Computed values

compound, space group, method, result
ZrTi2Zn, P4/mmm, r2SCAN, imaginary part of the dielectric constant due to interband transitions at 0.5 eV 79; imaginary part of the dielectric constant due to interband transitions at 0.75 eV 66; imaginary part of the dielectric constant due to interband transitions at 1 eV 47; imaginary part of the dielectric constant due to interband transitions at 1.25 eV 37; imaginary part of the dielectric constant due to interband transitions at 1.5 eV 33; imaginary part of the dielectric constant due to interband transitions at 2 eV 23
orthorhombic Cu2SiSe3, Imm2, r2SCAN, imaginary part of the dielectric constant due to interband transitions at 3 eV 6.4; imaginary part of the dielectric constant due to interband transitions at 5 eV 5.7
cubic ScPtCuAl, F-43m, r2SCAN, imaginary part of the dielectric constant due to interband transitions at 0.5 eV 60; imaginary part of the dielectric constant due to interband transitions at 0.75 eV 14; imaginary part of the dielectric constant due to interband transitions at 1 eV 4.4; imaginary part of the dielectric constant due to interband transitions at 1.25 eV 40; imaginary part of the dielectric constant due to interband transitions at 1.5 eV 31; imaginary part of the dielectric constant due to interband transitions at 2 eV 9.3
hexagonal Mg3Cu2AgIn3, P-62m, r2SCAN, imaginary part of the dielectric constant due to interband transitions at 0.5 eV 148; imaginary part of the dielectric constant due to interband transitions at 0.75 eV 73; imaginary part of the dielectric constant due to interband transitions at 1 eV 48; imaginary part of the dielectric constant due to interband transitions at 1.25 eV 28; imaginary part of the dielectric constant due to interband transitions at 1.5 eV 23; imaginary part of the dielectric constant due to interband transitions at 2 eV 27
Ni4Zn8In, I4/mmm, r2SCAN, imaginary part of the dielectric constant due to interband transitions at 0.5 eV 55; imaginary part of the dielectric constant due to interband transitions at 0.75 eV 23; imaginary part of the dielectric constant due to interband transitions at 1 eV 17; imaginary part of the dielectric constant due to interband transitions at 1.25 eV 18; imaginary part of the dielectric constant due to interband transitions at 1.5 eV 18; imaginary part of the dielectric constant due to interband transitions at 2 eV 16
RhAuZn2, P4/mmm, r2SCAN, imaginary part of the dielectric constant due to interband transitions at 3 eV 14; imaginary part of the dielectric constant due to interband transitions at 5 eV 6.5
monoclinic Hf4In5Al2, P2/m, r2SCAN, imaginary part of the dielectric constant due to interband transitions at 0.5 eV 38; imaginary part of the dielectric constant due to interband transitions at 0.75 eV 32; imaginary part of the dielectric constant due to interband transitions at 1 eV 38; imaginary part of the dielectric constant due to interband transitions at 1.25 eV 36; imaginary part of the dielectric constant due to interband transitions at 1.5 eV 29; imaginary part of the dielectric constant due to interband transitions at 2 eV 26
tetragonal Y2AuO2, I4/mmm, r2SCAN, imaginary part of the dielectric constant due to interband transitions at 0.5 eV 11; imaginary part of the dielectric constant due to interband transitions at 0.75 eV 4.3; imaginary part of the dielectric constant due to interband transitions at 1 eV 1.4; imaginary part of the dielectric constant due to interband transitions at 1.25 eV 0.75; imaginary part of the dielectric constant due to interband transitions at 1.5 eV 1.1; imaginary part of the dielectric constant due to interband transitions at 2 eV 1.0
Ir2Al3, P-3m1, r2SCAN, imaginary part of the dielectric constant due to interband transitions at 0.5 eV 30; imaginary part of the dielectric constant due to interband transitions at 0.75 eV 20; imaginary part of the dielectric constant due to interband transitions at 1 eV 16; imaginary part of the dielectric constant due to interband transitions at 1.25 eV 27; imaginary part of the dielectric constant due to interband transitions at 1.5 eV 19; imaginary part of the dielectric constant due to interband transitions at 2 eV 14
PdCu, R-3m, r2SCAN, imaginary part of the dielectric constant due to interband transitions at 0.5 eV 31; imaginary part of the dielectric constant due to interband transitions at 0.75 eV 33; imaginary part of the dielectric constant due to interband transitions at 1 eV 29; imaginary part of the dielectric constant due to interband transitions at 1.25 eV 26; imaginary part of the dielectric constant due to interband transitions at 1.5 eV 23; imaginary part of the dielectric constant due to interband transitions at 2 eV 17
tetragonal YMg4Ni2, P42/mnm, r2SCAN, imaginary part of the dielectric constant due to interband transitions at 0.5 eV 107; imaginary part of the dielectric constant due to interband transitions at 0.75 eV 51; imaginary part of the dielectric constant due to interband transitions at 1 eV 33; imaginary part of the dielectric constant due to interband transitions at 1.25 eV 25; imaginary part of the dielectric constant due to interband transitions at 1.5 eV 25; imaginary part of the dielectric constant due to interband transitions at 2 eV 19
rhombohedral AgSn3Se6, R3, r2SCAN+rVV10, imaginary part of the dielectric constant due to interband transitions at 3 eV 8.1; imaginary part of the dielectric constant due to interband transitions at 5 eV 12
orthorhombic SrAu3Ga3, Pmmn, r2SCAN, imaginary part of the dielectric constant due to interband transitions at 0.5 eV 75; imaginary part of the dielectric constant due to interband transitions at 0.75 eV 57; imaginary part of the dielectric constant due to interband transitions at 1 eV 55; imaginary part of the dielectric constant due to interband transitions at 1.25 eV 41; imaginary part of the dielectric constant due to interband transitions at 1.5 eV 26; imaginary part of the dielectric constant due to interband transitions at 2 eV 14
orthorhombic CaPd6Au6, Immm, r2SCAN, imaginary part of the dielectric constant due to interband transitions at 0.5 eV 89; imaginary part of the dielectric constant due to interband transitions at 0.75 eV 45; imaginary part of the dielectric constant due to interband transitions at 1 eV 27; imaginary part of the dielectric constant due to interband transitions at 1.25 eV 21; imaginary part of the dielectric constant due to interband transitions at 1.5 eV 17; imaginary part of the dielectric constant due to interband transitions at 2 eV 15
tetragonal Ca2NiAgN, P4/mmm, r2SCAN, imaginary part of the dielectric constant due to interband transitions at 3 eV 7.9; imaginary part of the dielectric constant due to interband transitions at 5 eV 3.4
cubic V6IrPt, Pm-3, r2SCAN, imaginary part of the dielectric constant due to interband transitions at 3 eV 17; imaginary part of the dielectric constant due to interband transitions at 5 eV 8.8